Simulation summary

| Compound | Space group | Theory | Result |
|---|---|---|---|
| CsB2F7 | Fdd2 | PBE | crystal density 2.18 g/cm^3; E_compound − E_competing phases 19 meV per atom; cohesive energy per atom 5.07 eV per atom |
| Pb2ZnWO6 (lead zinc tungstate) | C2 | r2SCAN | crystal density 9.06 g/cm^3; E_compound − E_competing phases 33 meV per atom; cohesive energy per atom 5.01 eV per atom |
| K2LiMnP2 | P-4m2 | PBE | crystal density 2.45 g/cm^3; cohesive energy per atom 2.80 eV per atom; DOS(EF) 0.27 per eV per atom |
| RbCr(CO3)2 | R-3 | r2SCAN | crystal density 3.34 g/cm^3; cohesive energy per atom 5.51 eV per atom |